Simulation summary

With r2SCAN+rVV10, we obtain for In2SiS5 in P1 a calculated lowest direct bandgap of 1.79 eV. With HSE06, we obtain for Cs2GeSi in P-42c a calculated lowest direct bandgap of 1.96 eV and a calculated band gap with SOC of 1.95 eV. Calculations on SrCsI3 in Pnma with HSE06 yield a calculated lowest direct bandgap of 4.77 eV. With HSE06, we obtain for ZrLiON in Cmcm a calculated lowest direct bandgap of 3.46 eV and a calculated band gap with SOC of 3.12 eV. Calculations on Be15SiB2C6 in Pmmn with HSE06 yield a calculated lowest direct bandgap of 0.74 eV. Calculations on FeNi2SbO6 in R3 with HSE06 yield a calculated lowest direct bandgap of 3.53 eV, a crystallographic density Dx of 6.20 g/cm³ and an energy relative to competing phases of 34 meV atom⁻¹. With r²SCAN, we obtain for InBe2Si2N5 in R-3m a calculated lowest direct bandgap of 1.99 eV. With r2SCAN+U, we obtain for Ti3Mg3O8 in C2/m a calculated lowest direct bandgap of 1.30 eV.